Computed values

With DFT-r2SCAN, we obtain for Sr<sub>2</sub>Pd<sub>3</sub>GaSn<sub>4</sub> (P-4m2, no. 115) an electrons per atom (filled shells, Sn 5s) of 1.4, a band centre from the Fermi level (filled shells, Sn 5s) of -7.53 eV, an electrons per atom (filled shells, Sn 5p) of 2.9 and a band centre from the Fermi level (filled shells, Sn 5p) of -2.82 eV. Calculations on LaGa<sub>5</sub> (I4/mmm, no. 139) with DFT-r2SCAN yield an interband ε2 (0.5 eV) of 68, an interband ε2 (0.75 eV) of 55, an interband ε2 (1 eV) of 54, an interband ε2 (1.25 eV) of 43, an interband ε2 (1.5 eV) of 40 and an interband ε2 (2 eV) of 28. Calculations on LaAgIn3 (C2/m) with DFT-r2SCAN yield a field gradient Vzz (La) of -2.36 ×10²¹ V/m², a field gradient's asymmetry (La) of 0.33, a quadrupole coupling size (La) of 11.8 MHz, a highest NQR line (La) of 2.49 MHz, a field gradient Vzz (Ag) of -1.24 ×10²¹ V/m² and a field gradient's asymmetry (Ag) of 0.15. With DFT-r2SCAN, we obtain for Ba5Al2Si7 (C2/m) a resistivity times mean free path along worst axis of 112 ×10⁻¹⁶ Ω m². Calculations on NaCeTiO<sub>4</sub> (P4/nmm, no. 129) with r2SCAN+U yield an effective density of valence states at 300 K of 1.1e+20 per cm³, a distance to the next valence band of its spin of 0.05 eV and a distance to the valence top of the other spin of 2.91 eV. Calculations on LaWN3 (R3c) with DFT-r2SCAN yield a field gradient Vzz (N) of -1.40 ×10²¹ V/m², a field gradient's asymmetry (N) of 0.50, a quadrupole coupling size (N) of 0.694 MHz and a highest NQR line (N) of 0.607 MHz. Calculations on Na<sub>3</sub>Ag<sub>3</sub>MgBr<sub>8</sub> (R-3m, no. 166) with r2SCAN+rVV10 yield a field gradient Vzz (Mg) of 0.048 ×10²¹ V/m², a field gradient's asymmetry (Mg) of 0.00, a quadrupole coupling size (Mg) of 0.230 MHz and a highest NQR line (Mg) of 0.069 MHz. Calculations on ScAu<sub>5</sub>Zn<sub>4</sub> (P4/mmm, no. 123) with DFT-r2SCAN yield a resistivity times mean free path along worst axis of 17.0 ×10⁻¹⁶ Ω m².